First-principles data

ordered YSc0.5In0.5N2 in C2/m, no. 12, neutral vacant Sc site (site 1 of 2), 32 atoms per supercell
functional: DFT-PBEsol
total spin moment m_s of the cell: 2.921 Bohr magnetons
highest spin moment of any atom: 0.387 Bohr magnetons

ZrSnO4 (010) in C2/c, no. 15, d_slab = 10.6 Å
functional: DFT (LDA)
EA: 4.97 eV

YScInAl in F-43m, (110) surface, 12.5 Å film
functional: DFT-r2SCAN
density of states within about 0.2 eV of the Fermi energy: 0.599 states/eV per atom

Sn3Ge5Si4 in Cm, neutral Si vacancy (next to 3 Ge and 1 Si), 36-atom cell, from the pure elements
functional: DFT-PBEsol
remark: doubtful
defect formation energy: 0.92 eV

CuHg2AlTe4 in Pmn21
functional: DFT-PBEsol
Hill-averaged shear modulus G_H: 18.15 GPa
E_VRH: 48.38 GPa
VRH Poisson's ratio: 0.333

ordered BeGe0.5Si0.5AsP in P1, no. 1
functional: DFT-r2SCAN
V/N: 18.2 Å3/atom

Zr4Ag (110) in I4/m, no. 87, d_slab = 10.0 Å
functional: DFT (LDA)
work function: 2.89 eV

HP2-SiS2 in P21/c, Bi substituting for Si (site 1 of 3), 1 in 12
functional: LAK
remark: doubtful
total spin moment m_s of the cell: 0.333 Bohr magnetons
highest spin moment of any atom: 0.086 Bohr magnetons

Pt2SnBi, (001) surface slab, ~15 Å thick ({10-10} of the parent hexagonal lattice)
functional: N12
remark: doubtful
density of states within about 0.2 eV of the Fermi energy: 0.460 states/eV per atom

InAl2As2Sb in P3m1, no. 156, neutral vacant Sb site (next to 4 In), 48 atoms per supercell
functional: DFT-HSE06
calculated gap between the highest occupied and lowest unoccupied levels: 0.000 eV

Pt2Pd5Al in Pbam, neutral Pt vacancy, 32-atom cell, from the pure elements
functional: DFT-HSE06
remark: doubtful: it includes the strain energy of another functional's geometry
defect formation energy: 1.40 eV

cubic SrTiO3 in Pm-3m, Gd substituting for Sr, 1 in 8
functional: DFT-PBEsol
remark: doubtful
total spin moment m_s of the cell: 6.815 Bohr magnetons
highest spin moment of any atom: 6.826 Bohr magnetons

MnPdNiGa (100) in I-4m2, no. 119, d_slab = 5.7 Å
functional: PET-OMat-S (machine-learned potential)
surface energy γ: 1.52 J m⁻²

RbAgBr3 in I4/m, no. 87
functional: DFT-r2SCAN
calculated band gap E_g: 0.00 eV

PdWP2 in P63/mmc, no. 194
functional: PBEsol+DMFT
largest long-lived d-shell local moment in the paramagnetic state: 0.020 Bohr magnetons
maximum equal-time d-shell moment: 0.814 Bohr magnetons

D022 TaAl3 in I4/mmm
functional: AM05
density of states within about 0.4 eV of the Fermi energy: 0.187 states/eV per atom